First-principles data

Calculations on the aqueous cleavage of the Si-O bond of Si(C2H5)(OH)2-OSiH3 (a cluster model of a low-k film or a silane's monolayer) by H3PO4 (associative attack at 1 molar etchant, with 3 more water molecules included explicitly) with ωB97M-V/C-PCM//B3LYP-D4 (remark: this method missed its lab check) yield an activation free energy at 25 °C (largest rise from the reactants or any earlier minimum) of 85.5 kJ/mol and a lg(k/s⁻¹) per bond from Eyring theory at 25 °C and c(etchant) = 1 mol/L of -2.2. With PBEsol + Boltzmann transport with a constant mean free path, we obtain for SnPdCa (Pnma) (crystal structure from r2SCAN, cell edges b, a, c in order of increasing length) (remark: not checked against measurements) a [ρ(B) − ρ(0)]/ρ(0) (orbital, B ⊥ J, mean of three axes, Bλ = 100 T nm) of 2.0 %, a [ρ(B) − ρ(0)]/ρ(0) (orbital, B ⊥ J, mean of three axes, Bλ = 1000 T nm) of 40 %, a longitudinal orbital MR (three-axis average, field × mean free path = 100 T nm) of 0.92 % and a longitudinal orbital MR (three-axis average, field × mean free path = 1000 T nm) of 16 %. With r2SCAN meta-GGA, we obtain for interstitial O in amorphous InGaZnO4 of low density (5.53 g/cm³) (at a site where it rests at charge 0 as a peroxide ion, with O bonded to Zn at 2.05 Å, Zn at 2.05 Å, Zn at 2.35 Å, and O bonded to Zn at 2.14 Å, In at 2.20 Å, In at 2.26 Å, Fermi level at the conduction band minimum, against ½O2) (remark: a learned potential made the glass; not checked against measurements, and a related check on crystals missed; a single hole may be bound too weakly; one site in one model) an E^f (q = -1) of 0.10 eV. With rev-vdW-DF2, we obtain for CH3CHCH(a) → CH3CCH(a) + H(a) on the Rh(111) facet (remark: not checked against measurements) a ΔE_r (each adsorbed species calculated separately) of -0.45 eV. With HSE06 on r2SCAN geometries, we obtain for an In atom (bonded to 5 O; 3.89 Å from the defect) at an O vacancy holding one H (charge +1; as H on metal; the missing O was bonded to 3 In and 1 Ga; nearest metals Ga at 1.9 Å, In at 2.2 Å, In at 2.4 Å, In at 2.5 Å and Ga at 3.4 Å) in amorphous In-Ga-Zn oxide (In:Ga:Zn = 2:1:2) (remark: such values missed their lab check, which had only other elements; a learned potential made the glass) a ¹¹⁵In quadrupolar coupling constant C_Q of 283 MHz. With r2SCAN-D4/SMD//B3LYP-D4, we obtain for Si–Ge bond scission in Si(GeH3)(OH)2-GeH3, a molecular model of SiGe, via acidic hydrolysis with H3O⁺ in water (3 additional explicit water molecules, 1 M etchant, direct pathway without adduct formation) (remark: this method missed its lab check; in ωB97M-V/SMD it lies below a neighboring minimum, so is no barrier from that side; probably too high, as the hydronium must stay beside the bond) a relative Gibbs energy of TS2 (2 H transfers, 25 °C, separated reactants = 0) of 82.8 kJ/mol. Calculations on the N_O defect in a-In-Zn-O (In/Zn = 1/2) (O site coordinated by two Zn (2.00, 2.09 Å) and two In (2.08, 2.09 Å) in the pristine host) with HSE06 hybrid DFT (remark: a learned potential made the glass; not checked against measurements, and a related check on crystals missed; one site in one model; may include the glass's own relaxation) yield a transition level (+/−) above E_v of 1.76 eV. Calculations on gaseous AlH2(vinyl) (name: dihydrido(vinyl)aluminium) with ωB97M-V//ωB97X-D3(BJ) yield a positive-ion energy change on relaxing from the neutral's geometry of -0.99 eV. With DFT (PBEsol), we obtain for B diffusing interstitially in 3C-SiC (F-43m) (path: the lowest for long-range travel, charge +3) (remark: not checked against measurements) a migration barrier E_m of 2.83 eV, a pressure derivative of the migration barrier, dE_m/dP of 4.3 Å^3, a minimum ∂E_m/∂ε_biax over orientations, (001) plane, tensile strain positive of -95 meV/%, a highest slope of migration energy vs. tensile biaxial strain in the (001) plane among hop orientations of -63 meV/%, a smallest signed change in migration barrier per unit tensile strain over all orientations, uniaxial stress along [110] of -140 meV/% and a largest (most positive) strain coefficient of the migration energy among orientations, under uniaxial tension along [110] of 40 meV/%. Calculations on a Cl atom (in Cl4W; bonded to W; one of 4 alike) of the adsorbed product of the step N-H* + WCl5 → N-WCl4* + HCl on β-Si3N4(0001) slab terminated by 6.0 NH2 and 6.0 NH per square nanometer of surface (adsorbed at an areal density of 0.67/nm²) with PBEsol ΔSCF on r2SCAN+rVV10 geometries (remark: its lab check passed, but had no case like this; the product may have lower forms) yield a Cl 2p3/2 core-electron binding energy (CEBE) from the adsorbate-free substrate's vacuum level on a scale anchored to one measured line of 202.07 eV. Calculations on a C atom (in C4H10Ga; bonded to 3 H and C; one of 2 alike) of reacted GaEt3 (split into C4H10Ga (on Si and Ti) and C2H5 (on Si and Ti)) on clean C54-TiSi2(001) (adsorbed at an areal density of 0.64/nm²) with PBEsol ΔSCF on r2SCAN+rVV10 geometries (remark: not checked against measurements; the thin slab distorts; the surface is metastable, as it has a lower form; other products may be lower) yield a ΔE_B(C 1s) relative to C bonded to 3 H and C in GaEt3(g), after adding the adsorbate-free surface's work function Φ of -1.26 eV. With PBEsol on rescaled r2SCAN geometries, we obtain for C at a vacancy trap on the N sublattice of TaN (P-6m2) (C neighboring 6 Ta, incl. N vacancy formation, μ_C from CH4 with H2 as product, μ_N from pure N) (remark: not checked against measurements) a dissolution energy neglecting zero-point vibrations of 2.94 eV and a ZPE-corrected solution energy (ZPE from r2SCAN) of 2.41 eV. Calculations on aqueous-phase scission of the silicon–germanium bond in SiH(GeH3)F-GeH3 (a molecular model for SiGe) by the OH⁻ ion (associative attack at 1 molar etchant, with 3 more water molecules included explicitly) with r2SCAN-D4/SMD//B3LYP-D4 (remark: this method missed its lab check) yield a Gibbs energy change ΔG for forming the prereaction complex from the separated reactants at 25 °C of 36.8 kJ/mol, a G(first intermediate, adduct) − G(separated reactants) at 25 °C of -23.2 kJ/mol, a G(TS2) − G(separated reactants) for the Si–Ge bond-breaking step at 25 °C of -12.1 kJ/mol, a G_rel of intermediate 2 after bond scission and attachment of a new group to the center (25 °C, reference: separated reactants) of -19.7 kJ/mol, a free energy of the H-transfer transition state TS3 relative to the isolated reactants at 25 °C of -25.8 kJ/mol and a ΔG(separated reactants → product complex) at 25 °C of -97.6 kJ/mol. Calculations on the surface reaction CH3C(C)CCH2_ads → CH3CC_ads + CH2C_ads over Ru(0001) with harmonic transition-state theory on rev-vdW-DF2 (remark: this method missed its lab check on barriers) yield a log10 of the forward rate constant in s⁻¹ at 200 °C of 4.2, a log10 of the forward rate constant in s⁻¹ at 300 °C of 5.8, a log10 of the forward rate constant in s⁻¹ at 400 °C of 7.0 and a base-10 logarithm of the per-site reverse rate constant in s⁻¹ at 300 °C and unit coverages of 3.1. Calculations on Cu substituting for Hf in ordered Hf0.5Zr0.5O2 (Pc) (polar orthorhombic phase, Hf and Zr in alternate (001) planes, charge -1, spin 1, about C1 symmetry, nucleus: Zr with 7 O at 2.04 to 2.28 Å, 3.5 Å from the atom with the most spin) with HSE06 hybrid DFT (remark: hardly checked against measurements for such a metal; the isotropic part is numerically unsure by about 3 MHz; the isotropic part lacks core polarization) yield an isotropic hyperfine parameter a for zirconium-91 of -3.81 MHz. Calculations on the reaction GeCl3(NH2)(g) + e⁻ → GeCl2(NH2)⁺(g) + Cl⁻(g) + e⁻ with ωB97M-V//ωB97X-D3(BJ) (remark: not checked against measurements) yield a 0 K thermochemical threshold energy of 7.94 eV.